Calculated properties

## MgTiIrGa in F-43m, at 600 K
r²SCAN results
frequency below which phonons contribute 50% of κ$_{L}$ in 100 nm grains: 79 cm⁻¹
frequency below which phonons contribute 90% of κ$_{L}$ in 100 nm grains: 166 cm⁻¹